Relaxed structures from a DFT study of the aqueous cleavage of the Si-O bond of SiF3-OTi(OH)3 (a cluster model of a silicate of Ti) by HF; 3 further explicit waters

They can include metastable forms and fragments. Learned potentials proposed many of the starting structures.

The reactants' complex (4 F, 10 H, 7 O, 1 Si and 1 Ti atoms, singlet), relaxed in B3LYP-D4 in a continuum of water:
23
pbc="F F F"
O 1.295 -0.774 -0.404
Ti -0.37 0.405 0.045
O -0.979 -0.196 1.438
O 0.884 1.75 0.686
O -1.655 1.674 -0.649
Si -3.01 2.416 -0.399
F -3.22 3.661 -1.374
F -4.296 1.496 -0.616
F -3.169 3.007 1.075
F 2.239 1.468 2.594
O 3.183 -0.781 1.441
O 0.298 -3.106 -1.436
O -1.148 -0.85 -1.488
H 1.138 -1.695 -0.717
H 1.61 1.623 1.727
H 1.359 2.273 0.019
H 2.926 -0.005 1.99
H 0.062 -3.85 -0.858
H 3.114 -1.547 2.033
H 2.021 -0.807 0.293
H 0.635 -3.505 -2.254
H -0.808 -1.779 -1.555
H -2.112 -0.877 -1.591

The products' complex (4 F, 10 H, 7 O, 1 Si and 1 Ti atoms, singlet), relaxed in B3LYP-D4 in a continuum of water:
23
pbc="F F F"
O -2.425 0.322 -0.98
Ti -2.259 -0.8 0.419
O -1.347 0.043 1.816
O -1.163 -2.15 -0.106
O -3.884 -1.36 0.967
Si 1.211 0.469 -1.945
F 1.967 0.31 -3.377
F 2.655 1.017 -1.239
F 0.521 1.909 -1.601
F -0.254 -0.026 -2.672
O 1.202 -0.222 1.684
O 2.529 1.948 1.381
O 1.165 -0.788 -0.854
H -1.775 0.287 -1.715
H -1.705 0.825 2.266
H -1.384 -3.088 -0.228
H 1.71 0.672 1.701
H 2.738 1.774 0.44
H 0.201 -0.048 1.824
H 1.27 -0.52 0.715
H 3.385 1.973 1.838
H -4.734 -1.173 0.534
H 0.378 -1.376 -0.869

An intermediate (4 F, 10 H, 7 O, 1 Si and 1 Ti atoms, singlet), relaxed in B3LYP-D4 in a continuum of water:
23
pbc="F F F"
O -0.973 0.37 0.495
Ti 0.517 0.538 -0.858
O 1.622 1.97 -0.707
O 0.565 -0.253 -2.511
O 1.411 -0.76 -0.013
Si 1.886 -2.337 0.138
F 3.461 -2.726 0.292
F 0.775 -3.532 0.157
F 1.771 -2.241 1.842
F 2.02 -2.51 -1.55
O -2.732 2.374 0.165
O -0.371 -0.784 2.738
O -0.961 1.81 -1.815
H -1.692 1.049 0.567
H 2.478 1.923 -0.25
H 1.069 -1.091 -2.529
H -3.685 2.209 0.079
H -1.052 -1.398 3.056
H -2.652 3.193 0.68
H -0.792 -0.068 1.392
H 0.398 -1.347 2.507
H -1.367 1.45 -2.62
H -1.696 2.161 -1.254

An intermediate (4 F, 10 H, 7 O, 1 Si and 1 Ti atoms, singlet), relaxed in B3LYP-D4 in a continuum of water:
23
pbc="F F F"
O 0.83 2.475 0.974
Ti 0.726 1.134 0.059
O 2.606 0.358 0.662
O -1.033 1.353 -0.956
O -0.244 -0.144 1.241
Si -1.544 -1.503 1.151
F -2.678 -2.749 1.085
F -0.819 -2.164 2.531
F -0.452 -2.409 0.162
F -2.532 -0.531 2.118
O 1.715 1.959 -1.633
O 1.012 -0.803 -1.362
O -2.202 -0.728 -0.297
H 2.961 0.606 1.532
H 2.796 -0.587 0.535
H -1.625 0.505 -0.729
H 1.751 2.925 -1.727
H 0.614 -0.701 -2.24
H 1.554 1.594 -2.519
H -1.559 2.15 -0.78
H 0.5 -1.52 -0.922
H -0.135 0.102 2.174
H -2.242 -1.324 -1.058

An intermediate (4 F, 10 H, 7 O, 1 Si and 1 Ti atoms, singlet), relaxed in B3LYP-D4 in a continuum of water:
23
pbc="F F F"
O 1.139 1.846 0.533
Ti 1.816 0.371 -0.165
O 3.567 0.218 0.173
O 1.511 0.319 -1.969
O 0.893 -1.126 0.63
Si -0.843 -1.485 1.316
F -2.381 -1.793 1.9
F -0.111 -2.56 2.375
F -0.982 -2.651 0.117
F -0.639 -0.185 2.352
O -1.068 -0.464 -2.444
O -1.484 2.366 0.51
O -1.505 -0.29 0.091
H 0.194 2.163 0.498
H 4.106 0.816 0.72
H 2.201 0.103 -2.618
H -1.108 -1.369 -2.789
H -1.872 2.902 -0.202
H -0.11 -0.227 -2.433
H -1.362 -0.416 -0.909
H -1.858 2.713 1.336
H 1.434 -1.934 0.679
H -1.537 0.682 0.299

An intermediate (4 F, 10 H, 7 O, 1 Si and 1 Ti atoms, singlet), relaxed in B3LYP-D4 in a continuum of water:
23
pbc="F F F"
O 0.229 0.433 -2.368
Ti 1.128 -0.246 -0.826
O 1.854 0.11 1.117
O 1.907 -1.608 -1.276
O -0.583 -0.953 -0.034
Si -1.968 0.149 0.342
F -3.2 1.244 0.588
F -0.8 1.371 0.228
F -1.742 -0.061 2.001
F -3.02 -1.145 0.217
O 2.532 1.336 -1.149
O 0.542 -1.181 2.961
O -2.194 0.418 -1.534
H 0.393 0.013 -3.227
H 2.644 1.636 -2.067
H -2.749 -0.25 -1.971
H 3.422 1.271 -0.765
H 1.923 1.033 1.409
H -1.295 0.439 -2.019
H 1.401 -0.395 1.868
H 0.714 -0.883 3.867
H -0.791 -1.897 -0.099
H -0.347 -0.834 2.735

An intermediate (4 F, 10 H, 7 O, 1 Si and 1 Ti atoms, singlet), relaxed in B3LYP-D4 in a continuum of water:
23
pbc="F F F"
O 0.354 1.392 2.242
Ti -0.204 0.416 0.806
O 1.849 0.354 0.031
O -0.623 -0.381 -1.206
O 0.125 -1.286 1.314
Si 0.821 -2.773 1.37
F 1.926 -3.129 2.522
F -0.399 -3.398 2.354
F 2.129 -2.25 0.363
F 0.479 -3.902 0.238
O -0.091 2.261 -0.352
O -2.009 0.584 1.004
O -1.567 1.784 -2.572
H 2.021 0.742 -0.841
H -0.653 2.296 -1.165
H -1.005 0.267 -1.847
H 0.122 -0.807 -1.659
H 2.149 -0.583 0.001
H -0.287 3.058 0.165
H 1.282 1.466 2.516
H -2.649 -0.1 0.749
H -2.523 1.953 -2.58
H -1.249 2.039 -3.453

An intermediate (4 F, 10 H, 7 O, 1 Si and 1 Ti atoms, singlet), relaxed in B3LYP-D4 in a continuum of water:
23
pbc="F F F"
O 0.454 1.25 2.252
Ti -0.184 0.323 0.804
O 1.841 0.318 -0.014
O -0.631 -0.411 -1.222
O 0.127 -1.395 1.265
Si 0.869 -2.862 1.295
F 2.005 -3.193 2.423
F -0.313 -3.531 2.293
F 2.143 -2.291 0.27
F 0.541 -3.99 0.157
O -0.166 2.201 -0.292
O -1.978 0.49 1.091
O -1.683 1.766 -2.489
H 1.98 0.717 -0.887
H -0.749 2.252 -1.089
H -1.05 0.243 -1.834
H 0.11 -0.805 -1.709
H 2.149 -0.616 -0.065
H -0.358 2.979 0.255
H 1.407 1.289 2.433
H -2.475 1.301 0.9
H -1.397 2.067 -3.367
H -2.645 1.899 -2.468

An intermediate (4 F, 10 H, 7 O, 1 Si and 1 Ti atoms, singlet), relaxed in B3LYP-D4 in a continuum of water:
23
pbc="F F F"
O 2.32 2.209 -0.259
Ti 1.182 1.04 -0.421
O 0.963 0.734 1.758
O 2.477 -0.614 -0.338
O -0.44 -0.896 -0.378
Si -0.697 -2.127 0.708
F 0.965 -2.539 0.609
F -2.338 -1.798 0.847
F -0.465 -1.731 2.286
F -1.046 -3.668 0.309
O 0.822 0.927 -2.24
O -0.573 2.164 -0.108
O -2.526 0.704 -1.197
H 1.789 0.818 2.262
H 0.484 -0.016 2.155
H 3.302 -0.497 0.161
H 1.257 1.538 -2.854
H -1.398 1.748 -0.48
H -2.688 0.833 -2.146
H 2.047 -1.437 0.002
H -0.773 2.434 0.803
H -1.262 -0.452 -0.691
H -3.402 0.626 -0.788

The products' complex (4 F, 10 H, 7 O, 1 Si and 1 Ti atoms, singlet), relaxed in B3LYP-D4 in a continuum of water:
23
pbc="F F F"
O 1.254 1.716 0.753
Ti 2.128 0.405 -0.187
O 3.911 0.702 -0.169
O 1.444 0.399 -1.897
O 1.856 -1.227 0.527
Si -1.83 -1.497 1.292
F -3.208 -2.186 1.811
F -0.433 -1.895 2.055
F -1.6 -2.735 0.195
F -2.053 -0.216 2.337
O -0.929 -0.816 -2.297
O -1.374 2.05 0.253
O -1.787 -0.39 0
H 1.68 2.29 1.41
H 4.35 1.433 -0.637
H 1.628 1.123 -2.52
H -0.788 -1.752 -2.51
H -1.831 2.458 1.006
H -0.023 -0.411 -2.238
H -1.46 -0.647 -0.973
H -0.41 2.043 0.491
H 1.153 -1.496 1.147
H -1.679 0.653 0.152

The products' complex (4 F, 10 H, 7 O, 1 Si and 1 Ti atoms, singlet), relaxed in B3LYP-D4 in a continuum of water:
23
pbc="F F F"
O -0.568 2.801 -1.438
Ti -1.064 1.613 -0.135
O -0.963 2.649 1.366
O 1.064 1.185 0.172
O -2.867 1.565 -0.395
Si 1.562 -2.479 0.145
F 2.3 -1.258 -0.675
F 2.91 -2.643 1.132
F 1.755 -4.003 -0.393
F 0.223 -2.314 -0.9
O -0.785 0.053 -1.649
O -1.268 -0.15 1.09
O 0.568 -2.074 1.418
H 0.361 3.047 -1.577
H -0.403 3.439 1.436
H 1.509 0.454 -0.296
H -0.291 0.322 -2.439
H -2.106 -0.626 0.981
H -0.435 -0.829 -1.386
H 0.998 -2.046 2.287
H -0.565 -0.843 1.217
H -3.297 0.997 -1.055
H 1.362 1.141 1.095

The reactants' complex (4 F, 10 H, 7 O, 1 Si and 1 Ti atoms, singlet), relaxed in B3LYP-D4 in a continuum of water:
23
pbc="F F F"
O 0.085 -2.048 0.484
Ti -1.17 -0.533 -0.243
O -2.585 -1.33 -0.101
O 1.151 0.518 -0.531
O -1.626 1.149 -1.085
Si -1.064 2.503 -1.642
F -0.24 3.366 -0.583
F -0.109 2.352 -2.911
F -2.231 3.477 -2.134
F 1.249 1.151 2.036
O -1.024 0.375 1.588
O 1.907 -1.364 2.213
O -0.634 -1.259 -2.183
H -0.362 -2.838 0.825
H 1.819 -0.158 -0.715
H 1.358 0.843 0.381
H -1.404 -0.076 2.359
H 2.814 -1.5 1.899
H -0.083 0.741 1.854
H 0.825 -1.816 1.141
H 1.768 -0.377 2.217
H 0.213 -0.953 -2.548
H -0.657 -2.222 -2.319

An intermediate (4 F, 10 H, 7 O, 1 Si and 1 Ti atoms, singlet), relaxed in B3LYP-D4 in a continuum of water:
23
pbc="F F F"
O -0.634 -2.027 -1.274
Ti -1.318 -0.271 -1.249
O -2.417 -0.106 0.238
O -2.193 0.13 -2.788
O 0.073 0.713 -0.935
Si 1.547 1.532 -0.533
F 2.913 2.286 0.103
F 2.169 1.459 -2.082
F 0.821 3.028 -0.779
F 2.277 0.005 -0.133
O -0.561 -0.499 2.161
O 0.948 -2.022 0.703
O 0.885 1.586 1.289
H -1.187 -2.792 -1.503
H -1.404 -0.398 1.648
H -1.952 0.797 -3.451
H -3.342 -0.399 0.224
H 0.359 -1.554 1.389
H -0.792 -0.604 3.097
H 0.318 -2.183 -0.107
H 1.563 -1.293 0.387
H 0.357 0.816 1.647
H 1.569 1.796 1.946

An intermediate (4 F, 10 H, 7 O, 1 Si and 1 Ti atoms, singlet), relaxed in B3LYP-D4 in a continuum of water:
23
pbc="F F F"
O -0.973 -2.376 0.095
Ti -1.127 -0.811 -1.103
O -2.534 0.244 -0.573
O -1.267 -1.331 -2.821
O 0.32 0.045 -0.782
Si 1.73 1.017 -0.381
F 3.001 1.958 0.202
F 2.513 0.65 -1.814
F 0.987 2.38 -1.038
F 2.416 -0.347 0.401
O -1.63 2.132 1.178
O 1.148 -2.468 1.428
O 0.848 1.384 1.272
H -1.369 -3.245 -0.085
H -3.41 0.219 -0.991
H -0.6 -1.254 -3.523
H -2.064 1.524 0.531
H 0.994 -2.305 2.372
H -1.719 3.019 0.797
H -0.111 -2.476 0.682
H 1.639 -1.677 1.099
H -0.121 1.701 1.222
H 1.329 2.018 1.829

An intermediate (4 F, 10 H, 7 O, 1 Si and 1 Ti atoms, singlet), relaxed in B3LYP-D4 in a continuum of water:
23
pbc="F F F"
O 0.217 2.535 0.605
Ti 0.693 0.594 -0.227
O 2.453 0.977 0.156
O -1.434 0.863 -0.658
O 0.215 -0.407 1.116
Si -0.726 -1.748 1.742
F -1.106 -0.965 3.17
F -2.126 -1.107 0.955
F 0.669 -2.442 2.371
F -1.617 -3.123 2.125
O 0.767 1.849 -2.063
O 0.776 -0.861 -1.425
O -0.33 -2.658 0.075
H -0.71 2.692 0.851
H 0.762 2.835 1.351
H -1.696 0.777 -1.588
H 2.959 1.604 -0.383
H 0.077 -2.064 -0.637
H 1.408 1.585 -2.744
H -1.897 0.149 -0.158
H 0.835 -0.78 -2.389
H 0.907 2.8 -1.919
H -1.094 -3.106 -0.324
